{"formula": "HfZrTiSe6", "sg": "Cm", "case": "+2% uniaxial strain along [100]", "xc": "HSE06+D3", "calculated direct band gap [eV]": 0.944, "strain energy Es [meV atom⁻¹]": 3.298, "σ_uniaxial (tensile > 0) [GPa]": 2.222}